Computed values

According to rev-vdW-DF2, AlF adsorbed on Rh(111) has a shortest bond from adsorbate Al to surface Rh of 2.46 Å and a Al-F bond length within the adsorbate of 1.66 Å.
According to rev-vdW-DF2, Al(CH2CHCH2)(N(CH3)2)2* on Al/Rh-terminated RhAl(110) has a shortest bond from adsorbate Al to surface Rh of 2.42 Å, a shortest bond from adsorbate Al to surface Al of 2.91 Å, a shortest bond from adsorbate C to surface Rh of 2.29 Å, a shortest bond from adsorbate N to surface Al of 2.08 Å, a Al-C bond length within the adsorbate of 2.03 Å and a longest C-C bond length within the adsorbate of 1.49 Å.